crystal & symmetry & method & result \\
\hline
Ta2TiVSi4 & Pmm2 & r2SCAN & average DOS within approximately ±0.2 eV of the Fermi level 0.428 states/eV per atom \\
Na$_5$Ge$_2$ & R-3m & SevenNet-0 (machine-learned potential) & cell volume per atom 25.2 Å³ per atom \\